Simulation summary

rhombohedral Co3CrO8 (R-3m, no. 166) by PBE+D3(BJ) => lattice parameter a 5.629 Å, cell parameter along the c axis 13.39 Å, crystallographic density D_x 4.838 g/cm3, mean nearest-neighbour (NN) spacing 1.877 Å, mean spacing of neighbouring layers 4.462 Å